{"compound": "Cs4B2O5", "space_group": "Cm", "method": "DFT-r2SCAN", "B–O nearest-neighbor distance [Å]": 1.36, "Cs–O nearest-neighbor distance [Å]": 2.88}
{"compound": "NiTl2O4", "space_group": "Ima2", "method": "r²SCAN+U", "Ni–O nearest-neighbor distance [Å]": 2.01, "Tl–O nearest-neighbor distance [Å]": 2.27}
{"compound": "HfBe", "space_group": "Cmcm", "method": "DFT-r2SCAN", "abs. cross section per particle volume (small sphere in water, 400–700 nm) [μm²/μm³]": 24, "abs. cross section per particle volume (small sphere in water, 700–1350 nm) [μm²/μm³]": 7.1}
{"compound": "Th3Pt", "space_group": "Cmcm", "method": "DFT-r2SCAN", "R(450 nm) [%]": 69, "R(550 nm) [%]": 72, "R(633 nm) [%]": 73, "R(650 nm) [%]": 73}
{"compound": "AgNiLa2", "space_group": "P21/m", "method": "DFT-r2SCAN", "imaginary part of the interband dielectric function at 0.5 eV": 69, "imaginary part of the interband dielectric function at 0.75 eV": 50, "imaginary part of the interband dielectric function at 1 eV": 34, "imaginary part of the interband dielectric function at 1.25 eV": 24, "imaginary part of the interband dielectric function at 1.5 eV": 21, "imaginary part of the interband dielectric function at 2 eV": 17}
{"compound": "sodium aluminate (NaAlO2)", "space_group": "Pna21", "method": "DFT-HSE06", "computed direct band gap [eV]": 5.74, "bandgap calculated with spin–orbit coupling (SOC) [eV]": 5.68}
{"compound": "Hg3SeS2", "space_group": "Cmc21", "method": "r²SCAN+rVV10", "Pugh's ratio B/G": 4.54, "longitudinal wave velocity [km/s]": 3.12, "transverse elastic wave velocity v_t [km/s]": 1.29, "mean acoustic wave velocity [km/s]": 1.46, "Debye temperature [K]": 145, "minimum lattice thermal conductivity [W/(m·K)]": 0.36}
{"compound": "NiMoZr4", "space_group": "F-43m", "method": "DFT-r2SCAN", "imaginary part of the interband dielectric function at 0.5 eV": 112, "imaginary part of the interband dielectric function at 0.75 eV": 67, "imaginary part of the interband dielectric function at 1 eV": 46, "imaginary part of the interband dielectric function at 1.25 eV": 34, "imaginary part of the interband dielectric function at 1.5 eV": 29, "imaginary part of the interband dielectric function at 2 eV": 23}